With r2SCANh, we obtain for Ca3WO6 [P2_1/c, No. 14] a net magnetic moment of 0.00 μB/atom.